AgMn2InTe4 (I-42m, no. 121), +0.75% biaxial strain in the (001) plane by PBEsol+U -> largest single-site spin moment (m_max) 4.551 μB
CuC4N2H4Cl2 (C2/m, no. 12), at 3 GPa by PBEsol+D3(BJ) -> largest single-site spin moment (m_max) 0.521 μB